Computed values

Compound; Space group; System; Theory; Near-Fermi-level density of states (DOS, window half-width ≈ 0.4 eV) [states/eV per atom]
RhZn₇; Fm3̄m, #225; neutral Zn monovacancy (next to 12 Zn), 32-atom cell; vdW-DF-cx; 0.355